DFT results

Calculations on HMnO<sub>2</sub> [Cm, no. 8] with r2SCAN+rVV10 yield a maximum on-site magnetic moment of 3.21 μ_B, a μ_0M_s of 0.00 T and an energy advantage of parallel spin alignment over the best alternative arrangement of -59 meV per magnetic atom.